DFT results

formula	symmetry	method	remark	E_mix (ref. Ni2Se3 and Mn2Se3, both R-3) [meV per atom]
rhombohedral Mn3NiSe6	R-3	r2SCAN	doubtful: it includes the strain energy of another functional's geometry	-46.07